## the reaction cyclo[CCH2CH(O)CHCHCH]* + O* → cyclo[CCHCH(O)CHCHCH]* + OH* on Mo(110)
RPBE//rev-vdW-DF2 results
transition-state energy relative to the separately adsorbed reactants: 1.48 eV

## cyclo[C(CH(CH₂)(CH₃))CHCC(CH₃)(O)CHCH](ads) + O(ads) → cyclo[C(CH(CH₂)₂)CHCC(CH₃)(O)CHCH](ads) + OH(ads) on Ru(10-15)
r²SCAN+rVV10//rev-vdW-DF2 results
remark: the same calculation in rev-vdW-DF2 missed its lab check
transition-state energy relative to the separately adsorbed reactants: 1.82 eV

## the reaction CHCHCHCHC* + O* → CCHCHCHC* + OH* on Ir(111)
rev-vdW-DF2 results
remark: this method missed its lab check; a much lower path may exist
transition-state energy relative to the separately adsorbed reactants: 1.48 eV

## reaction NiCl* + H* → Ni* + HCl* on Ni(111)
r²SCAN+rVV10//rev-vdW-DF2 results
remark: the same calculation in rev-vdW-DF2 missed its lab check; probably too high; only an estimate, as no saddle converged
transition-state energy relative to the separately adsorbed reactants: 1.94 eV

## the reaction Me-amd* + NH3* → HMe-amd* + NH2* on Cu(111), HMe-amd: N,N'-dimethylacetamidine, Me-amd: N,N'-dimethylacetamidinate
rev-vdW-DF2 results
remark: this method missed its lab check
transition-state energy relative to the separately adsorbed reactants: 0.74 eV

## the reaction N2H4* + F* → NH2NH* + HF* on Rh(111)
optB88-vdW//rev-vdW-DF2 results
remark: the same calculation in rev-vdW-DF2 missed its lab check; a lower minimum lies just before the saddle
transition-state energy relative to the separately adsorbed reactants: 0.04 eV

## reaction Pt(CH3)3(Cp)* + H* → Pt(CH3)2(Cp)* + CH4* on Si-terminated PtSi(011) (axes b < a < c)
rev-vdW-DF2 results
remark: this method missed its lab check
transition-state energy relative to the separately adsorbed reactants: 1.00 eV

## the reaction Al(CH3CH(CH2)CH3)3Cl* + TiCl3* → Al(CH3CH(CH2)CH3)2Cl* + Ti(CH3CH(CH2)CH3)Cl3* on Al-terminated Al3Ti(110)
RPBE//rev-vdW-DF2 results
remark: only an estimate, as no saddle converged
transition-state energy relative to the separately adsorbed reactants: 0.92 eV

## *Al(CH₃)₂Cl + *RuCl₄ → *Al(CH₃)₂Cl₂ + *RuCl₃ on Al-terminated RuAl(100)
RPBE//rev-vdW-DF2 results
remark: close to its periodic image, so may depend on the cell's size; further bonds break past the saddle
transition-state energy relative to the separately adsorbed reactants: 1.13 eV